DFT results

When tetragonal LaOs₂P₂ in I4/mmm is calculated with DFT-r2SCAN, the formation energy from the elements is -0.9 eV/atom.

When triclinic NaB₃O₅ in P1 is calculated with DFT-r2SCAN, the formation energy from the elements is -2.5 eV/atom. As measured, Na2B6O10 (phase not stated) has a formation enthalpy of -1094.7 kcal/mol, or -2.6373 eV/atom (polycrystal, 298 K, solution calorimetry).

We ran DFT-r2SCAN on NiAcO3 in Pm-3m and found that its formation energy from the elements is -2.5 eV/atom.

We ran r2SCAN+U on monoclinic KMnAlO₄ in P2/m and found that its formation energy from the elements is -2.5 eV/atom.

We ran DFT-r2SCAN on tetragonal BaPt₂As₂ in P4/nmm and found that its formation energy from the elements is -0.8 eV/atom.

When hexagonal Zr₂MoRe₃ in P6₃/mmc is calculated with DFT-PBE, the formation energy from the elements is -0.3 eV/atom.

We ran r2SCAN+rVV10 on cubic LiVO₂ in Fd-3m and found that its formation energy from the elements is -2.6 eV/atom.

When Ni2Mn5O12 in P-1 is calculated with DFT-PBE, the formation energy from the elements is -1.5 eV/atom.